Calculated properties

Mg2ZnO3 (space group Cmc21), vanadium atom occupying a Mg lattice site, optimal growth conditions for forming the defect
functional: r²SCAN with HSE06 band edges
remark: further charges may be stable
defect formation energy at mid-gap: -0.53 eV

1T-HfS2 (space group P-3m1), F on S's site, in the growth that favours it most
functional: r²SCAN+rVV10 with HSE06 band edges
remark: further charges may be stable
defect formation energy at mid-gap: 0.29 eV

Bi2Se3 monolayer contacted by Mo (110)
functional: r²SCAN+rVV10 with HSE06 band edges
remark: the sheet didn't stay whole; this method failed a lab check: a barrier's change between two contacts, against spectra
n-type Schottky barrier height: -0.562 eV

Ti4Mn3Au (space group P4/mmm), gold-197 Mössbauer spectra
functional: r2SCAN meta-GGA
gold quadrupole splitting Δ: -1.93 mm/s
principal component of the electric field gradient at the gold site: -18.2 ×10²¹ V/m²
asymmetry parameter of the electric field gradient at Au: 0.00

Cs3RbAu6S5 (space group P31m), gold-197 Mössbauer spectra
functional: r²SCAN+rVV10
gold quadrupole splitting Δ: -5.82 mm/s
principal component of the electric field gradient at the gold site: -54.8 ×10²¹ V/m²
asymmetry parameter of the electric field gradient at Au: 0.10

ZrIr2Zn (space group P4/mmm)
functional: r2SCAN meta-GGA
size of the Ir NMR quadrupolar coupling CQ: 416 MHz
highest-frequency Ir NQR line: 208 MHz

LaBi3Cr4O12 (space group Pm)
functional: r²SCAN + spin-orbit coupling
anisotropy constant K: 0.0015 MJ/m³
magnetocrystalline anisotropy energy: 0.0006 meV per magnetic atom

Sr5Ti2N6 (space group C2/c), interstitial Ti
functional: r²SCAN with HSE06 band edges
remark: further charges may be stable
E_CBM - E(2+/+): 0.35 eV

CaMg8Ir4 (space group I4/mmm), 193Ir Mössbauer spectrum
functional: r2SCAN meta-GGA
iridium quadrupole splitting Δ: -6.81 mm/s
principal component of the electric field gradient at the iridium site: -44.1 ×10²¹ V/m²
asymmetry parameter of the electric field gradient at Ir: 0.09

lithiowodginite (LiTa3O8), W atom occupying a Ta lattice site, Wyckoff site 8f, x = 0.24, y = 0.09, z = 0.75
functional: r²SCAN with HSE06 band edges
E(+/0) - E_VBM: 4.17 eV
donor ionization energy (+/0): 0.77 eV
acceptor ionization energy (0/-): 4.38 eV
E_CBM - E(0/-): 0.56 eV
E(-/2-) - E_VBM: 4.53 eV
E_CBM - E(-/2-): 0.41 eV

BaZnO2 (barium zincate) (space group P3121), antisite Ba on the Zn sublattice, optimal growth conditions for forming the defect
functional: r²SCAN with HSE06 band edges
formation energy at the VBM for charge state +1: 1.40 eV
formation energy at the VBM for charge state 0: 2.38 eV

CaAu2Zn3 (space group P6/mmm)
functional: r2SCAN meta-GGA
principal component of the electric field gradient at the gold site: -10.3 ×10²¹ V/m²
asymmetry parameter of the electric field gradient at Au: 0.00